compound & space group & case & method & volume [Å³ per atom] \\
\hline
TaNbVN3 & P3m1 & at 2 GPa & SevenNet-l3i5 (machine-learned potential) & 10.0 \\
beta1-Cu3Al & Fm-3m, #225 & - & PBEsol & 12.1 \\